Crystal, Case, Functional, Remark, Result
a-InZnO (In:Zn = 1:3), "Zn atom (bonded to 4 O; 2.32 Å from the defect) at interstitial H (charge +1; as a hydroxyl; nearest metals Zn at 2.3 Å, Zn at 2.4 Å, In at 2.7 Å, Zn at 2.9 Å and Zn at 3.2 Å)", HSE06 on r2SCAN geometries, such values missed their lab check; a learned potential made the glass; includes a lasting rearrangement of the glass, nuclear quadrupole coupling constant C_Q of ⁶⁷Zn 32.8 MHz
a-GaZnO (Ga:Zn = 1:1), "Zn atom (bonded to 4 O; 2.92 Å from the defect) at an O vacancy (charge +2; the missing O was bonded to 1 Ga and 3 Zn; nearest metals Ga at 2.1 Å, Zn at 2.7 Å, Zn at 2.8 Å, Zn at 2.9 Å and Ga at 3.2 Å)", HSE06 on r2SCAN geometries, "such values missed their lab check; a learned potential made the glass; includes a lasting rearrangement of the glass; the sign means little, as η is near 1", nuclear quadrupole coupling constant C_Q of ⁶⁷Zn 20.3 MHz
a-GaZnO (Ga:Zn = 1:2), "Zn atom (with a share of the trapped electrons; neighbours O at 1.95, 1.97 and 2.07 Å; nearest metal Zn at 2.48 Å; 1.73 Å from the defect) at an O vacancy (charge 0; the missing O was bonded to 4 Zn; nearest metals Zn at 1.4 Å, Zn at 1.4 Å, Zn at 1.7 Å, Zn at 3.1 Å and Zn at 3.4 Å)", LAK on r2SCAN geometries, such values missed their lab check; a learned potential made the glass, nuclear quadrupole coupling constant C_Q of ⁶⁷Zn 25.0 MHz; η_Q 0.07
a-InZnO (In:Zn = 1:5), "Zn atom (bonded to 4 O; 3.71 Å from the defect) at an O vacancy with one H 2.3 Å away (charge -1; as H on metal; the missing O was bonded to 1 In and 4 Zn; the metals nearest to the vacant site are Zn at 1.5 Å, Zn at 1.7 Å, Zn at 2.0 Å, Zn at 2.4 Å and In at 2.4 Å)", DFT (r2SCAN), "such values missed their lab check; a learned potential made the glass; it may ionize in a larger cell; metals trap two of the electrons, and in HSE06 such forms are almost never as stable as charge +1", nuclear quadrupole coupling constant C_Q of ⁶⁷Zn -27.3 MHz; η_Q 0.70
amorphous oxide with a metal composition of In:Ga:Zn = 1:3:6, "Zn atom (bonded to 4 O; 2.94 Å from the defect) at an O vacancy with one H 2.9 Å away (charge -1; as H on metal; the missing O was bonded to 1 Ga and 3 Zn; the metals nearest to the vacant site are Zn at 1.7 Å, Ga at 1.7 Å, Zn at 1.7 Å, Zn at 2.6 Å and Zn at 2.9 Å)", HSE06 on r2SCAN geometries, "such values missed their lab check; a learned potential made the glass; metals trap two of the electrons, and in HSE06 such forms are almost never as stable as charge +1", nuclear quadrupole coupling constant C_Q of ⁶⁷Zn 26.2 MHz
a-GaZnO (Ga:Zn = 1:5), "Zn atom (bonded to 4 O; 3.07 Å from the defect) at an O vacancy holding one H (charge +1; as H on metal; the missing O was bonded to 5 Zn; nearest metals Zn at 1.9 Å, Zn at 2.3 Å, Zn at 2.3 Å, Zn at 2.4 Å and Zn at 2.7 Å)", LAK on r2SCAN geometries, such values missed their lab check; a learned potential made the glass, nuclear quadrupole coupling constant C_Q of ⁶⁷Zn 19.6 MHz
a-InZnO (In:Zn = 1:2), "Zn atom (bonded to 4 O at 1.95 to 1.99 Å) (the lower in coupling of 2 such), defect-free, quenched sample 7", DFT (r2SCAN), such values missed their lab check; a learned potential made the glass, nuclear quadrupole coupling constant C_Q of ⁶⁷Zn -10.2 MHz; η_Q 0.61
amorphous phase of InGaZnO₄ (270 K/ps quench), "Zn atom (bonded to 4 O; 1.96 Å from the defect) at an O vacancy with one H 2.1 Å away (charge -1; as H on metal; the missing O was bonded to 1 Ga and 3 Zn; the metals nearest to the vacant site are Ga at 1.7 Å, Zn at 1.8 Å, Zn at 2.0 Å, Zn at 2.6 Å and Zn at 2.7 Å)", DFT (r2SCAN), "such values missed their lab check; a learned potential made the glass; it may ionize in a larger cell; metals trap two of the electrons, and in HSE06 such forms are almost never as stable as charge +1; includes a lasting rearrangement of the glass", nuclear quadrupole coupling constant C_Q of ⁶⁷Zn 29.5 MHz; η_Q 0.40
amorphous oxide with a metal composition of In:Ga:Zn = 2:1:3, "Zn atom (neighbours O at 1.92, 2.09 and 2.13 Å; H at 1.54 Å; nearest metal Zn at 3.04 Å; 1.54 Å from the defect) at an O vacancy with one H 3.6 Å away (charge -1; as H on metal; the missing O was bonded to 1 In, 2 Ga and 1 Zn; the metals nearest to the vacant site are Ga at 1.3 Å, In at 1.7 Å, Zn at 2.7 Å, Ga at 3.1 Å and Zn at 3.3 Å)", DFT (r2SCAN), "such values missed their lab check; a learned potential made the glass; metals trap two of the electrons, and in HSE06 such forms are almost never as stable as charge +1", nuclear quadrupole coupling constant C_Q of ⁶⁷Zn -37.9 MHz; η_Q 0.31